Computed values

hydroxylated α-cristobalite SiO<sub>2</sub>(101) (single silanols, 4.9 OH/nm²), surface O atom (bonded to Si, and to Hf of the adsorbate; 0.3 Å below the adsorbate-free surface's top heavy atom) beside the adsorbed product of the step Hf-O-H* + Sn(NMe2)4 → Hf-O-Sn(NMe2)3* + HNMe2 (earlier: HfCl4 binds at O-H and loses Cl as HCl, then H2O replaces the grafted group's Cl with OH, releasing HCl (three times)), areal coverage of 0.61 per square nanometer | r2SCAN on r2SCAN+rVV10 geometries (remark: the product may have lower forms) | Bader charge of O (ground state) -1.47 e | Bader charge of O (with the core hole, counting its charge) -0.83 e